[r2SCAN+rVV10] AuCuSc(001) surface (Cmcm): surface energy per unit area = 1.7 J/m^2
[r2SCAN+rVV10] Pd3CuO4(111) surface (Pmna): surface energy per unit area = 1.6 J/m^2
[r2SCAN] CdTiO3 (R3c), (10-14) surface (remark: may be polar): surface energy per unit area = 1.3 J/m^2
[r2SCAN] rhombohedral perovskite barium cerate(10-14) surface: surface energy per unit area = 0.8 J/m^2
[r2SCAN] TaMo (Imma), (110) surface: surface energy per unit area = 3.2 J/m^2
[r2SCAN] tellurium dioxide (TeO2) (P3221), (10-11) facet: surface energy per unit area = 0.6 J/m^2
[r2SCAN] TiMgB4(012) surface (Pmmm): surface energy per unit area = 2.8 J/m^2
[r2SCAN] ScAgO2(001) surface (Pna21): surface energy per unit area = 1.0 J/m^2
[r2SCAN] Ti3Mo5Rh2 (P4/mmm), (105) surface: surface energy per unit area = 2.6 J/m^2
[r2SCAN+rVV10] SiO4Se(011) surface (Pnma) (remark: perhaps lowered by a distortion): surface energy per unit area = 0.5 J/m^2
[PBEsol] V2NbBi2RbCs2O12(130) surface (C2/c): surface energy per unit area = 0.4 J/m^2
[r2SCAN+rVV10] CdMg4Se5(11-20) surface (P3m1): surface energy per unit area = 0.6 J/m^2